Simulation summary

AlCrMnW (space group F$\bar{4}$3m, cubic); r²SCAN; PDOS(E$_F$) of tungsten 5d orbitals per eV per atom of W: 0.23; PDOS(E$_F$) of chromium 3d orbitals per eV per atom of Cr: 1.37; PDOS(E$_F$) of manganese 3d orbitals per eV per atom of Mn: 1.05; PDOS(E$_F$) of aluminum 3p orbitals per eV per atom of Al: 0.076
Ag$_2$Ba$_4$Pd (space group C2/m, monoclinic); r²SCAN; PDOS(E$_F$) of barium 5d orbitals per eV per atom of Ba: 0.70; PDOS(E$_F$) of palladium 4d orbitals per eV per atom of Pd: 0.044; PDOS(E$_F$) of silver 4d orbitals per eV per atom of Ag: 0.022
AcPdScTe$_3$ (space group P2$_1$/m, monoclinic); r2SCAN+rVV10; PDOS(E$_F$) of palladium 4d orbitals per eV per atom of Pd: 0.054; PDOS(E$_F$) of scandium 3d orbitals per eV per atom of Sc: 0.068; PDOS(E$_F$) of actinium 6d orbitals per eV per atom of Ac: 0.046; PDOS(E$_F$) of actinium 5f orbitals per eV per atom of Ac: 0.008; PDOS(E$_F$) of tellurium 5s orbitals per eV per atom of Te: 0.001; PDOS(E$_F$) of tellurium 5p orbitals per eV per atom of Te: 0.025
LaMn$_5$P$_3$ (space group Cmcm, orthorhombic); r²SCAN; PDOS(E$_F$) of lanthanum 5d orbitals per eV per atom of La: 0.45; PDOS(E$_F$) of lanthanum 4f orbitals per eV per atom of La: 0.088; PDOS(E$_F$) of manganese 3d orbitals per eV per atom of Mn: 0.49; PDOS(E$_F$) of phosphorus 3p orbitals per eV per atom of P: 0.11
Pd$_8$Sb$_2$Sc (space group C2/m, monoclinic); r²SCAN; PDOS(E$_F$) of scandium 3d orbitals per eV per atom of Sc: 0.35; PDOS(E$_F$) of palladium 4d orbitals per eV per atom of Pd: 0.23; PDOS(E$_F$) of antimony 5s orbitals per eV per atom of Sb: 0.053; PDOS(E$_F$) of antimony 5p orbitals per eV per atom of Sb: 0.44
Mg4Ni2Ga3 (space group C2/m); r²SCAN; PDOS(E$_F$) of nickel 3d orbitals per eV per atom of Ni: 0.36; PDOS(E$_F$) of gallium 4s orbitals per eV per atom of Ga: 0.041; PDOS(E$_F$) of gallium 4p orbitals per eV per atom of Ga: 0.39
TaGa (space group Cmcm); r²SCAN; PDOS(E$_F$) of tantalum 5d orbitals per eV per atom of Ta: 0.37; PDOS(E$_F$) of gallium 4s orbitals per eV per atom of Ga: 0.004; PDOS(E$_F$) of gallium 4p orbitals per eV per atom of Ga: 0.040
BaPd2SnSb (space group P4/nmm); r²SCAN; PDOS(E$_F$) of barium 5d orbitals per eV per atom of Ba: 0.46; PDOS(E$_F$) of palladium 4d orbitals per eV per atom of Pd: 0.28; PDOS(E$_F$) of tin 5s orbitals per eV per atom of Sn: 0.058; PDOS(E$_F$) of tin 5p orbitals per eV per atom of Sn: 0.82; PDOS(E$_F$) of antimony 5s orbitals per eV per atom of Sb: 0.068; PDOS(E$_F$) of antimony 5p orbitals per eV per atom of Sb: 0.43